r2SCAN + spin-orbit coupling gives holes in BaSiF6 [R-3m] a thermopower at 900 K for a doping level of 1e+18 cm⁻³ of 794 μV K⁻¹, a thermopower at 900 K for a doping level of 1e+19 cm⁻³ of 596 μV K⁻¹, a thermopower at 900 K for a doping level of 1e+20 cm⁻³ of 398 μV K⁻¹ and a thermopower at 900 K for a doping level of 1e+21 cm⁻³ of 204 μV K⁻¹.